DFT results

Calculations on BaZnSn (space group P63/mmc) with DFT-r2SCAN yield a ΔH_f of -0.63 eV atom⁻¹. With DFT-r2SCAN, we obtain for ThAg5 (space group F-43m) a ΔH_f of -0.09 eV atom⁻¹. Calculations on orthorhombic Y₃Rh₃Si₂ (space group Pnma, orthorhombic) with DFT-r2SCAN yield a ΔH_f of -1.07 eV atom⁻¹. Calculations on tetragonal Cs₂TaBr₂Cl₄ (space group I4/mmm, tetragonal) with r²SCAN+rVV10 yield a ΔH_f of -1.89 eV atom⁻¹.